Computed values

| Crystal | System | Functional | Remark | Result |
|---|---|---|---|---|
| the aqueous cleavage of the Si-O bond of SiF3-OSiF3 (a cluster model of SiO2) by OH⁻ | 3 further explicit waters, etchant at 1 mol/L, associative path | ωB97M-V/C-PCM//B3LYP-D4 | this method missed its lab check | base-10 logarithm of the per-bond Eyring rate in s⁻¹ at 25 °C and an etchant concentration of 1 mol L⁻¹ 4.8 |
| aqueous cleavage of the Si-O bond of Si(OH)2-O in the ring Si(OH)2O(SiH2O)2 (a cluster model of strained SiO2) by HO2⁻ (keeping its O-O bond) | 3 further explicit waters, etchant at 1 mol/L, associative path | LC-ωPBE-D3(BJ)/SMD//B3LYP-D4 | this method missed its lab check; the change with temperature is unreliable | base-10 logarithm of the per-bond Eyring rate in s⁻¹ at 80 °C and an etchant concentration of 1 mol L⁻¹ 4.2 |
| the aqueous cleavage of the Si-C bond of Si(OH)3-CH3 (a cluster model of a low-k organosilicate) by water | 1 further explicit water, in pure water, direct path with no adduct | r2SCAN-D4/SMD//B3LYP-D4 | this method missed its lab check; the change with temperature is unreliable | log₁₀(k_TST/s⁻¹) per bond (pure H₂O, 80 °C) -16.4; log₁₀(k_TST/s⁻¹) per bond (pure H₂O, 160 °C) -12.3 |
| aqueous-phase Sc–N bond scission by HF + H3O⁺ in the ScN model cluster Sc(OH)F(H2O)-NHSc(OH)2(H2O) | 3 further explicit waters, etchant at 1 mol/L, its parts already together, a path on which the metal first binds the new group | r2SCAN-D4/SMD//B3LYP-D4 | this method missed its lab check; the change with temperature is unreliable; the metal has fewer neighbors than in many solids, so may react far more easily than its film; the metal may hold too few waters; ωB97M-V's barriers on metals are below measured ones; forms with a further bridge, which can be much lower, were left out | lg(k/s⁻¹) per bond from Eyring theory at 80 °C and c(preassociated etchant) = 1 mol/L 6.3 |
| the aqueous cleavage of the Al-O bond of Al(OH)2(H2O)-OSi(OH)3 (a cluster model of a silicate of Al) by HF with H3O⁺ | 3 further explicit waters, etchant at 1 mol/L, its parts already together, a path on which the metal first binds the new group | DLPNO-CCSD(T)/CBS//B3LYP-D4 plus ωB97M-V/SMD solvation | this method missed its lab check; the change with temperature is unreliable; the metal has fewer neighbors than in many solids, so may react far more easily than its film; the metal may hold too few waters; ωB97M-V's barriers on metals are below measured ones; forms with a further bridge, which can be much lower, were left out | lg(k/s⁻¹) per bond from Eyring theory at 80 °C and c(preassociated etchant) = 1 mol/L 2.3 |
| H2O attack on the Si–Si bond of the silicon model cluster SiH3–SiH3 in aqueous solution | 1 further explicit water, in pure water, direct path with no adduct | PBE0-D3(BJ)/SMD//B3LYP-D4 | this method missed its lab check; the change with temperature is unreliable | log₁₀(k_TST/s⁻¹) per bond (pure H₂O, 80 °C) -10.6; log₁₀(k_TST/s⁻¹) per bond (pure H₂O, 160 °C) -7.4 |
| the aqueous cleavage of the Si-B bond of SiH2(OH)-BH3⁻ (a cluster model of boron-doped silicon) by acid hydrolysis with H3O⁺ | 3 further explicit waters, etchant at 1 mol/L, direct path with no adduct | LC-ωPBE-D3(BJ)/SMD//B3LYP-D4 | this method missed its lab check; the change with temperature is unreliable; probably too high, as the hydronium must stay beside the bond | base-10 logarithm of the per-bond Eyring rate in s⁻¹ at 80 °C and an etchant concentration of 1 mol L⁻¹ 1.0; base-10 logarithm of the per-bond Eyring rate in s⁻¹ at 160 °C and an etchant concentration of 1 mol L⁻¹ 1.6 |
| Ge-Ge bond cleavage in Ge(GeH3)2(OH)-GeH3 (a cluster model of germanium) by NH2O⁻ in aqueous solution | 3 further explicit waters, etchant at 1 mol/L, associative path | ωB97M-V/C-PCM//B3LYP-D4 | this method missed its lab check; the change with temperature is unreliable; ωB97M-V's barriers for Ge and SiGe are far above those from measured etch rates | base-10 logarithm of the per-bond Eyring rate in s⁻¹ at 80 °C and an etchant concentration of 1 mol L⁻¹ 1.6 |
| NH3-promoted aqueous-phase hydrolysis of the Si-N linkage in the Si(CH3)2(NH2)-NHSiH3 cluster representing SiCN | 3 further explicit waters, etchant at 1 mol/L, associative path | PBE0-D3(BJ)/SMD//B3LYP-D4 | this method missed its lab check; the change with temperature is unreliable; ωB97M-V's Si-N barriers are far below those from measured etch rates | base-10 logarithm of the per-bond Eyring rate in s⁻¹ at 80 °C and an etchant concentration of 1 mol L⁻¹ -1.2 |
| Ge-Si bond breaking by OH⁻(aq) in SiGe modeled as a Ge(OH)F2-SiH3 cluster | 3 further explicit waters, etchant at 1 mol/L, associative path | ωB97M-V/C-PCM//B3LYP-D4 | this method missed its lab check; the change with temperature is unreliable; ωB97M-V's barriers for Ge and SiGe are far above those from measured etch rates | base-10 logarithm of the per-bond Eyring rate in s⁻¹ at 80 °C and an etchant concentration of 1 mol L⁻¹ -8.7 |
| the aqueous cleavage of the Cd-Te bond of Cd(OH)(H2O)2-TeH (a cluster model of CdTe) by OH⁻ | 3 further explicit waters, etchant at 1 mol/L, hydrolysis | PBE0-D3(BJ)/SMD//B3LYP-D4 | this method missed its lab check; the change with temperature is unreliable; the metal has fewer neighbors than in many solids, so may react far more easily than its film; the metal may hold too few waters; ωB97M-V's barriers on metals are below measured ones | base-10 logarithm of the per-bond Eyring rate in s⁻¹ at 80 °C and an etchant concentration of 1 mol L⁻¹ 4.3 |
| the aqueous cleavage of the Si-Si bond of Si(OSiH3)(SiH3)2-SiH3 (a cluster model of silicon under its native oxide) by OH⁻ | 3 further explicit waters, etchant at 1 mol/L, associative path | LC-ωPBE-D3(BJ)/SMD//B3LYP-D4 | this method missed its lab check; the change with temperature is unreliable | base-10 logarithm of the per-bond Eyring rate in s⁻¹ at 80 °C and an etchant concentration of 1 mol L⁻¹ 5.2 |